r²SCAN with HSE06 band edges predicts that a substitutional Mg impurity at the Al site in AlGaN2 in Pmc21, No. 26 (remark: further charges may be stable) has a transition level above valence band (0/-1) of 0.77 eV and a transition level below conduction band (0/-1) of 3.61 eV. DFT-r2SCAN predicts that a substitutional Al impurity at the Si site complexed with a substitutional S impurity at the O site in alpha-quartz silica has a transition level above valence band (+2/+1) of 0.82 eV, a transition level above valence band (+1/0) of 0.77 eV and a transition level above valence band (0/-1) of 2.20 eV.